Computed values

Q: What does HSE06 give for Hf2Nb2CN3 (space group P-3m1)?
A: The bulk modulus is 298 GPa.

Task: estimate the PBEsol result for HfZr2Co3Zn3In3 (space group Imm2, No. 44).
Answer: calculated band gap 0.0 eV

Q: What does r2SCAN give for HgGa2Se2 (space group C2/m)?
A: The mean electronic relative permittivity is 6.860 and the long-wavelength refractive index (mean over directions) is 2.619.

Task: estimate the PBEsol result for W3Sn (space group Pm-3n, No. 223).
Answer: volume 16 Å³ per atom

Q: What does HSE06 give for SnZn4Se5 (space group Imm2, No. 44)?
A: The calculated band gap is 1.5 eV.

Task: estimate the vdW-DF-cx result for Sc2Cd (space group P6_3/mmc, No. 194).
Answer: calculated band gap 0.0 eV

Task: estimate the LAK result for magnesium silver antimonide (space group P6_3mc, No. 186).
Answer: density of states within about 0.2 eV of the Fermi level 0.105 states/eV per atom

Q: What does PBEsol give for SrRuTeO6 (space group P312, No. 149) (uniaxial [0001] strain of -2.4%)?
A: The largest spin moment on one atom is 1.231 μB, the energy relative to the unstrained cell is 2.209 meV/atom and the uniaxial stress, positive in tension is -2.063 GPa.

Q: What does r2SCAN give for CaMgRh2O2 (space group Fmmm, No. 69) (remark: without LO-TO splitting)?
A: The highest zone-center phonon frequency is 698 cm⁻¹.

Task: estimate the HSE12s result for Mn2ZnGaGe2 (space group Cmcm, No. 63).
Answer: net magnetic moment 1.4 μB per atom

Q: What does PBEsol give for ZrRuAu2 (space group P4/mmm, No. 123)?
A: The volume is 17 Å³ per atom.

Task: estimate the MACE-MPA-0 (machine-learned potential) result for SrZnS2O8 (space group P-3m1, No. 164).
Answer: lowest optical phonon at the zone centre (negative if imaginary) -86.00 cm⁻¹